In2GaAl3P6 (C2, monoclinic), V_P (q = 0) (next to 2 Al and 2 In), simulation box of 36 atoms | LDA (remark: doubtful: the moment doesn't fit the electron count, so bands are partly filled on this k-mesh) | net spin moment of the cell: 0.694 μB | largest spin moment on one atom: 0.210 μB
Zn3Al (110) (P4/mmm, tetragonal), d_slab = 7.8 Å | HSE06 | density of states within about 0.2 eV of the Fermi level: 0.352 states/eV per atom
CoPbO6At (P312, trigonal) | r2SCAN | lattice constant a: 5.175 Å | lattice constant c: 5.418 Å
Ga2AlN3 (Cc, monoclinic), V_N (q = 0) (site 1 of 3), vs. pure elements, 36 atoms/cell | PBEsol | formation energy: 4.8 eV
MgTi4O8 (I-4m2, tetragonal), V_O (q = 0) (3-fold site), vs. pure elements, 26 atoms/cell | HSE06 (remark: doubtful: it includes the strain energy of another functional's geometry) | formation energy: 5.6 eV
In8TeS2Se5, neutral Se-on-S antisite (site 2 of 2) in a sheet, 32-atom cell | HSE06 | calculated widest gap near the Fermi level: 2.281 eV | calculated gap between filled and empty levels: 2.281 eV
SbAs3N4O4 (P1, triclinic) | PBEsol | electron effective mass: 0.51 electron masses
CrRh2Co (I4/mmm, tetragonal) | PET-OMat-S (machine-learned potential) | formation energy: 0.0 eV per atom
K3TeH (Pm-3m, cubic), S_Te, on 1 of 8 sublattice sites | HSE06 (remark: doubtful: it includes the strain energy of another functional's geometry) | substitution energy: 0.6 eV
Pd6Ge2As (P31m, trigonal) | PBEsol | density of states within about 0.4 eV of the Fermi level: 0.242 states/eV per atom
cinnabar (mercuric sulfide) (P3_221, trigonal), vanadium dopant on a Hg site, on 1 of 12 sublattice sites | r2SCAN | net spin moment of the cell: 3 μB | largest spin moment on one atom: 2.482 μB
SnPt2Se6 (P-31m, trigonal) | mBEEF (remark: doubtful) | electron effective mass: 0.87 electron masses
rubidium perrhenate (001) (I4_1/a, tetragonal), d_slab = 16.2 Å | AM05 | surface energy: 0.1 J/m²
MgLaPd2 (R-3m), neutral La vacancy, 64-atom cell, from the pure elements | r2SCAN+SOC (remark: doubtful: it includes the strain energy of another functional's geometry) | formation energy: 3.9 eV
PdAu2Sn4 (C2/m), (010) surface, 4.2 Å film | HSE12s | calculated band gap: 0.0 eV
B20 nickel monosilicide (P2_13, cubic), Cu_Ni, on 1 of 16 sublattice sites | LAK (remark: doubtful: the average over energy may be far from the value at the Fermi level itself, and can even change the other way) | density of states within about 0.4 eV of the Fermi level: 0.352 states/eV per atom
Y4CoAg (100) (C2/c, monoclinic), d_slab = 8.1 Å | PBEsol | mean distance to the nearest neighbour: 2.719 Å | shortest distance between two atoms: 2.528 Å
Sr5Bi2O2 (P4/mmm, tetragonal) | MS0 | volume: 29 Å³ per atom
anticotunnite lithia (010), d_slab = 4.6 Å | PBEsol | electron affinity: 1.3 eV
CrMnNi4 (Amm2, orthorhombic) | BEEF-vdW (remark: doubtful: it includes the strain energy of another functional's geometry) | energy of mixing from CrNi5 and CrMn5 in the Amm2 structure: -16.60 meV/atom
V4C3 (Cmmm, orthorhombic), Vac_C (q = 0) (site 1 of 2), 28-site supercell, μ_V at the V-rich limit | HSE06 (remark: doubtful: it includes the strain energy of another functional's geometry) | formation energy: 0.9 eV
La3Pd4 (R-3, rhombohedral), Ba_La, on 1 of 12 sublattice sites | r2SCAN | substitution energy: 0.9 eV
Ti3Nb3Si4 (Amm2, orthorhombic), Mn_Ti (6-fold site), on 1 of 9 sublattice sites | HSEsol | density of states within about 0.4 eV of the Fermi level: 0.288 states/eV per atom | spin polarisation near the Fermi level: 11.46 % | net spin moment of the cell: 2.817 μB | largest spin moment on one atom: 3.558 μB
coulsonite (FeV2O4) | HSE06 | largest spin moment on one atom: 3.580 μB